DFT results

| crystal | system | method | remark | result |
|---|---|---|---|---|
| dissociation of adsorbed CH3C(CH3)O into adsorbed CH3CCH3 and O on the N/Ti-terminated TiN(100) surface | - | harmonic transition-state theory on optB88-vdW//rev-vdW-DF2 | the same calculation in rev-vdW-DF2 missed its lab check on barriers | log10 kf(200 °C) in s⁻¹ 6.2; log10 kf(300 °C) in s⁻¹ 7.5; log10 kf(400 °C) in s⁻¹ 8.4; log10 kb (s⁻¹ per site, unit coverages) at 300 °C 11.6; log10 of the fraction of gas-phase collisions with the surface that lead to reaction at 300 °C -1.3 |
| low quartz (silica) | osmium-on-silicon substitution (Os_Si), total spin moment of 3 μB in the -1 charge state and 2 μB in the -2 charge state, with a metastable structure in the -1 charge state | r2SCAN + one-dimensional multiphonon theory with HSE06 coupling | the repulsion is overstated; depends on where the coupling is taken; such values missed their lab check badly, and real capture can be far faster | direct nonradiative multiphonon electron capture cross section at room temperature, initial charge state -1 2.5e-20 cm² |
| perovskite SrTiO3 | (111) film at -0.5% biaxial strain, space group P-1, pseudocubic axes a ≤ b ≤ c, single domain at 0 K and fixed strain | r2SCAN+rVV10 with PBEsol's Born charges and ε∞ | this method missed its lab check; functionals disagree on whether it's polar; its symmetry isn't settled; omits the quantum motion that keeps real SrTiO3 non-polar | cross-plane relative permittivity εr from the D–E chord between ±1 MV/cm 272; P(1 MV/cm) − P(0) along the film normal 23.97 μC cm⁻²; energy stored per unit volume at a through-thickness field of 1 MV/cm 6.44 J/cm³ |
| non-crystalline In-Ga oxide of metal composition In:Ga = 1:5 | Ga atom (neighbours O at 1.80, 1.83, 1.93 and 1.96 Å; nearest metal Ga at 2.91 Å; 2.04 Å from the defect) at an O vacancy (charge +2; the missing O was bonded to 3 Ga; nearest metals Ga at 2.0 Å, Ga at 2.2 Å, Ga at 2.3 Å, Ga at 3.2 Å and Ga at 3.9 Å) | r²SCAN | such values missed their lab check; a learned potential made the glass | ⁷¹Ga quadrupolar coupling constant C_Q 34.6 MHz; asymmetry parameter of the nuclear quadrupole interaction 0.73 |
| Hf(NH)I4 adsorbed on Hf/N-terminated HfN(100) | - | RPBE//rev-vdW-DF2 | the same calculation in rev-vdW-DF2 missed its lab check; the program warned about an electronic state | formation energy relative to Hf(s), HI(g), NH3(g) and H2(g) -8.57 eV |
| elementary step CH3C(CH2)(CH3)NH2* + * → CH3C(CH)(CH3)NH2* + H* on Rh(111) | - | rev-vdW-DF2 | not checked against measurements | reaction energy with each species adsorbed separately -0.26 eV |
| bare W(110) | reaction Mo(CO)6 → Mo(CO)5* + CO* at a full inhibitor layer of butyl(dimethylamino)dimethylsilane (bound by SiMe2(nBu)(NMe2) → SiC8H20N* + ½ H2; 2.0 per nm²), less one molecule per cell,, 1.48 nm² cell | rev-vdW-DF2//r2SCAN+rVV10 | not checked against measurements | ΔEr for forming the adsorbed products from the non-interacting reactants -4.91 eV |
| amorphous InGaZnO4 | Ga atom (neighbours O at 1.86, 1.92, 1.94 and 1.96 Å; H at 1.65 Å; nearest metal Zn at 2.81 Å; 1.65 Å from the defect) at interstitial H (charge -1; as H on metal; nearest metals Ga at 1.7 Å, Zn at 1.7 Å, Zn at 2.8 Å, Ga at 3.1 Å and Zn at 3.2 Å) | HSE06 on r2SCAN geometries | such values missed their lab check; a learned potential made the glass; usually not the lowest form at this charge | ⁷¹Ga quadrupolar coupling constant C_Q 6.7 MHz; asymmetry parameter of the nuclear quadrupole interaction 0.45 |